Simulation summary

r2SCAN+D3(BJ) predicts that Se (R-3m) (4 GPa) has a cell parameter a of 3.305 Å, a c-axis length of 14.80 Å, a ρ_calc of 5.621 g/cm³, an average nearest-neighbor distance of 2.149 Å, a minimum first-shell distance around Se of 2.149 Å and a largest Se–ligand distance in the first coordination shell of 2.149 Å. Experiment gives Se (phase not stated) at ambient pressure a density of 4.79 g/cm³ (one of several solid forms).
HSE06+D3 predicts that As2S2Se (R3m) (+1% biaxial (0001) strain at constant perpendicular cell length) has an electron effective mass m* of 0.19 mₑ.
mBEEF predicts that platinum sulfide (Pt5S) (C2/m) has an electronic density of states near the Fermi level (within about 0.2 eV) of 0.775 states/eV per atom.
HISS predicts that Ga3PAs2 (C2/c) has an electronic density of states near the Fermi level (within about 0.4 eV) of 0.389 states/eV per atom.